First-principles data

MnO (R-3m), -3.6% biaxial strain in the (0001) plane, other dimensions held
functional: r²SCAN
calculated band gap: 2.00 eV
experiment: unstrained MnO (Fm-3m): band gap 3.6 eV (298 K)